Simulation summary

interstitial O in amorphous InGaZnO4 (at a site where it rests at charge 0 as a peroxide ion, with O bonded to In at 2.22 Å, and O bonded to Ga at 1.92 Å, Ga at 2.08 Å, In at 2.39 Å) was studied in DD-PBE0 (remark: a learned potential made the glass; not checked against measurements, and a related check on crystals missed; one site in one model; includes a lasting rearrangement of the glass), where its charge-state transition level (0/-2) under the CBM equals 1.61 eV and its charge-state transition level (0/-2) referenced to the VBM equals 1.99 eV.